First-principles data

α-cristobalite SiO$_{2}$(101) surface with 4.9 single silanol groups per nm², band of the O-H stretch of hydrogen-bonded OH bonded to Si (one mode per cell) at the reacting site after the step O-HfBr3* + NH3 → O-HfBr2(NH2)* + HBr (earlier: HfBr4 binds at O-H and loses Br as HBr), computational cell 1.6 nm² in area; r²SCAN+rVV10 (remark: such values missed their lab check in r2SCAN+rVV10; the product may have lower forms; rough for a hydrogen-bonded group); Morse estimate of the anharmonic vibrational wave number 2813 cm⁻¹
β-Si3N4(0001) with 6.0 NH2 and 6.0 NH per nm², band of the symmetric N-H stretch of weakly hydrogen-bonded NH2 bonded to Si (5 modes per cell) at the reacting site before the step N-MoF5* + NH3 → N-MoF4(NH2)* + HF (earlier: MoF6 binds at N-H and loses F as HF; one surface proton had also moved), 1.5 nm² cell; r²SCAN+rVV10 (remark: such values missed their lab check in r2SCAN+rVV10; rough for a hydrogen-bonded group); Morse estimate of the anharmonic vibrational wave number 3357 cm⁻¹